La2 Ni1 O6 Ti1(11-20) slab [R-3, no. 148], 11.1 Å slab
functional: HSE06
remark: not the ground state
mean distance to the nearest neighbour: 2.011 Å
distance between the film's outermost nuclei: 10.26 Å
shortest distance between two atoms: 1.812 Å

Ga1 Sc1 Y1(100) slab [P4/nmm, no. 129], 10.6 Å slab
functional: r2SCAN
mean distance to the nearest neighbour: 2.888 Å
distance between the film's outermost nuclei: 8.617 Å
shortest distance between two atoms: 2.751 Å